DFT results

We ran rigid-ion Morse (force field) on rhombohedral ordered ZnSn0.5Si0.5O3 (R3, rhombohedral) and found that its bulk modulus K is 159 GPa.
When triclinic lutetium silver vanadium oxide LuAgV4O12 (P-1, triclinic) is calculated with DFT-PBEsol, the bulk modulus K is 35 GPa.